Calculated properties

compound & symmetry & case & method & remark & result \\
\hline
reaction Sc(N(CH3)2)* → Sc(CH3NCH2)* + H* on Al/Sc-terminated Al3Sc(111) & - & - & harmonic transition-state theory on r2SCAN+rVV10//rev-vdW-DF2 & the same calculation in rev-vdW-DF2 missed its lab check on barriers & log10 k_fwd (s⁻¹) at 200 °C 3.5; log10 k_fwd (s⁻¹) at 300 °C 5.2; log10 k_fwd (s⁻¹) at 400 °C 6.4; log10(k_rev/s⁻¹) at 300 °C, per site at unit coverages 4.3 \\
elementary step SiH4* → SiH3* + H* on the Si-terminated (011) surface of PtSi (axes b < a < c) & - & - & RPBE//rev-vdW-DF2 & the reactant is unbound in this method, so this means little & activation energy from the adsorbed reactant 0.53 eV \\
gaseous W(C6H6)(CO)2⁻ & - & anion of: (benzene)dicarbonyltungsten & ωB97M-V//ωB97X-D3(BJ) & - & spin degeneracy of the electronic ground state 2 \\
RhBi3 & Pnma & r2SCAN structure, axes b < a < c & r2SCAN+SOC + Boltzmann transport with a constant mean free path & the same calculation in r2SCAN missed its lab check; without dispersion, so weakly bound layers or chains may lie too far apart; the mean Hall coefficient's sign depends on the scattering that is assumed; so anisotropic that a polycrystal's value can lie far from the mean & ordinary low-field Hall coefficient RH for B ∥ a at 295 K (negative for electrons) -0.181 ×10⁻¹⁰ m³/C; weak-field ordinary Hall coefficient at 295 K with the magnetic field along the b axis 1.13 ×10⁻¹⁰ m³/C; low-field ordinary Hall coeff. (295 K, B ∥ c, n-type negative) 0.414 ×10⁻¹⁰ m³/C; direction-averaged initial slope dρ_H/dB of the ordinary Hall resistivity at 295 K (negative if electron-like) 0.455 ×10⁻¹⁰ m³/C \\
gaseous In(PH3) & - & name: (phosphine)indium & ωB97M-V//ωB97X-D3(BJ) & - & In 5p character of the excess-electron orbital in the relaxed anion 88 %; H 1s character of the excess-electron orbital in the relaxed anion 5 %; P 3p character of the excess-electron orbital in the relaxed anion 4 %; root-mean-square radius of the excess electron's orbital at the optimized anion geometry 2.7 Å \\
a (100) superlattice of rutile TiO2 and HfO2 & - & 5 and 1 cation planes in turn, stress-free, space group P2, the ideal rutile cell's axes & DFT (PBEsol) & the same calculation in PBEsol on the r2SCAN+rVV10 structure missed its lab check; the rutile cell can't hold a distortion that may lower it & electronic contribution to the permittivity along a 6.69; bb component of the electronic dielectric tensor 6.76; ε∞ along c 7.63 \\
WSi2 & I4/mmm & nickel diffusion via vacancies, on Si's site, paired with a vacancy of Si & PBEsol on r2SCAN geometries & the same calculation in r2SCAN missed its lab check; may not be converged with the cell's size; a lower, disordered structure isn't counted & activation energy of diffusion at a fixed vacancy concentration 0.93 eV \\
methyl-terminated amorphous SiO2 with residual OH (2.8 Si-CH3 and 1.4 OH per nm²), a model of SiOCH & - & reaction O-[C3H9Si]* + Si2Cl6 → O-Si(SiCl3)Cl2* + [C3H9Si]Cl at a full inhibitor layer of (dimethylamino)trimethylsilane (bound by SiMe3(NMe2) + H* → SiC3H9* + C2H7N; 0.7 per nm²), 1.45 nm² cell & r2SCAN+rVV10 & an unconfirmed saddle; one patch of a glass that a learned potential made; the slab may have a lower form & shorter reacting Si-Cl distance at the transition state 2.27 Å; longer active Si-Cl distance in the transition state 2.80 Å; shorter reacting Si-O distance at the transition state 1.80 Å; longer active Si-O distance in the transition state 2.07 Å \\
the reaction Ru(PhEt)(chd)(g) + 4 N2H4(g) → Ru(s) + C6H6(g) + 8 HCN(g) + 10 H2(g) & - & PhEt: ethylbenzene, chd: 1,3-cyclohexadiene & RPBE//rev-vdW-DF2 & this method missed its lab check, putting depositions too far uphill & ZPE-uncorrected reaction energy (electronic energies only) 7.68 eV; ΔG_rxn (200 °C, each gas at 1 bar) -4.50 eV; ΔG_rxn (300 °C, each gas at 1 bar) -6.46 eV; ΔG_rxn (400 °C, each gas at 1 bar) -8.46 eV \\
reaction CHNH* → CH* + NH* on Mo/Si-terminated tetragonal MoSi2(110) & - & - & harmonic transition-state theory on rev-vdW-DF2 & this method missed its lab check on barriers & log10 k_fwd (s⁻¹) at 200 °C 1.6; log10 k_fwd (s⁻¹) at 300 °C 3.7; log10 k_fwd (s⁻¹) at 400 °C 5.2; log10(k_rev/s⁻¹) at 300 °C, per site at unit coverages -6.3 \\
MoO2Cl2 on OH/H-terminated Ge(100)-(2×1), one of each per dimer, with the OH groups all on one side of the dimer row & - & coverage 0.78 per nm², intact & r2SCAN+rVV10 & - & shortest interfacial Mo-O bond, adsorbate Mo to substrate O 2.19 Å; shortest O-H···O hydrogen bond length, from surface H to acceptor O 1.95 Å; largest adsorption-induced change in Mo-Cl bond length 0.078 Å; largest adsorption-induced change in Mo-O bond length 0.024 Å \\
monoclinic P21/c Hf0.5Zr0.5O2 doped with 9.38% Ge on the cation sites & - & stress-free, one quasi-random Zr15Hf14Ge3O64 cell & r2SCAN+rVV10 & not checked against measurements & average ion-clamped dielectric constant ε∞ 4.67 \\